DFT results

* IrAgCoCu (space group #156): LDA mean density of states in a window of roughly ±0.2 eV centred on EF 1.039 states/eV per atom, mean Fermi velocity ⟨vF⟩ 2.925 10⁵ m/s, near-EF spin polarization -13.22 %, largest local magnetic moment (spin contribution) 1.491 Bohr magnetons
* MoCr8 (space group #139): r2SCAN mean density of states in a window of roughly ±0.2 eV centred on EF 0.603 states/eV per atom
* Co5In2Ni (space group #160): r2SCAN mean density of states in a window of roughly ±0.2 eV centred on EF 0.773 states/eV per atom, near-EF spin polarization -55.43 %, largest local magnetic moment (spin contribution) 2.135 Bohr magnetons
* Hf2CoMg (space group F-43m): PBEsol+SOC mean density of states in a window of roughly ±0.2 eV centred on EF 1.082 states/eV per atom, largest local magnetic moment (spin contribution) 0.496 Bohr magnetons, highest atom-resolved orbital moment mL in absolute value 0.044 Bohr magnetons